DFT (PBEsol) run on TiO2 in the rutile structure with Sc on 2 of the Ti sites and 1 O site left vacant in 8 formula units, film orientation: (101), in-plane lattice: clamped to SnO2, space group: P1, configuration: lowest in energy found (remark: not checked against measurements; the film keeps a shear from its dopants' order) finished: in-plane strain imposed via the basal lattice parameter (positive = tensile) = 2.64 %, film in-plane strain set through cell parameter c (positive in tension) = 5.53 %
r²SCAN+rVV10 run on TiO2 in the rutile structure with Y on 2 of the Ti sites and 1 O site left vacant in 8 formula units, film orientation: (101), in-plane lattice: clamped to RuO2, space group: P1, configuration: lowest in energy found (remark: not checked against measurements; the rutile cell is partly reconstructed; the film keeps a shear from its dopants' order) finished: in-plane strain imposed via the basal lattice parameter (positive = tensile) = -5.73 %, film in-plane strain set through cell parameter c (positive in tension) = -0.98 %